Q: What does r²SCAN give for LaPd4Sn6 (space group I-42m, tetragonal)?
A: The mean atomic volume is 22.7 Å³/atom.

Task: estimate the GGA-PBEsol result for the (100) surface of LaAu2ZnAl (space group I-4m2) (6.3 Å film).
Answer: calculated band gap Eg 0.00 eV

Task: estimate the DFT-LDA result for KNaBi2Ti4O12 (space group Amm2, orthorhombic).
Answer: calculated largest eigenvalue gap in the neighborhood of the Fermi level 2.304 eV and calculated electronic gap between occupied and empty levels 2.304 eV

Task: estimate the r²SCAN result for the neutral point defect V_Pt (site 1 of 5) in Pt9NiSi5 (space group I-4m2, tetragonal) (30-atom supercell, referenced to the pure elements).
Answer: E_f 1.58 eV

Task: estimate the GGA-PBEsol result for BaCa2Mg (space group P4/mmm, tetragonal).
Answer: Debye temperature from elastic wave velocities 189.9 K

Q: What does HSE give for Pd2PTe3 (space group P-3m1)?
A: The calculated band gap Eg is 0.00 eV.

Task: estimate the HSE result for the neutral point defect Ba_In (next to 2 Ag and 3 In) in BaAgIn6 (space group P4/mmm, tetragonal) (32-atom supercell, referenced to the pure elements) (remark: doubtful: it includes the strain energy of another functional's geometry).
Answer: E_f 0.98 eV

Q: What does HSE give for Ta substituting for Zr in Hf3ZrBi2P2 (space group P3m1) (1 in 4)?
A: The density of states N(E) averaged over approximately EF ± 0.4 eV is 0.215 states/eV per atom.